r2SCAN meta-GGA run on Mg2SiO4 [Fd-3m], (110) slab finished: surface energy σ = 1.94 J/m2
r2SCAN meta-GGA run on B3 ZnO finished: ΔEf = -1.63 eV per atom; vs measured: ZnO (zincite, P63mc): formation enthalpy = -348 kJ/mol, or -1.803 eV/atom (298 K)
r2SCAN meta-GGA run on BaMgH3Cl [Pnma], (102) surface finished: surface energy σ = 0.32 J/m2
the study of a defect in HSE06 (with r²SCAN+rVV10's lattice and size correction) run on K2MgP2S6 [P21/c], Ca on K's site finished: donor level below the CBM (HSE06) = 1.36 eV, HSE06 acceptor ionisation energy of the defect, measured from the top of the valence band = 2.86 eV, deepest defect energy level above the VBM or below the CBM, whichever is closer (DFT-HSE06) = 1.36 eV